## Mg in place of one Mo atom 2.4 Å below the Si-terminated hexagonal MoSi2(10-11) surface
BEEF-vdW on rescaled rev-vdW-DF2 geometries results
remark: the same calculation in rev-vdW-DF2 missed its lab check on pure metals; metastable, as a structure with a displaced host atom lies lower
Mg_Mo defect formation energy with chemical potentials from solid Mg and solid Mo: 2.51 eV
E_segr from a like site at 4.6 Å depth to this site (negative if exothermic): -0.23 eV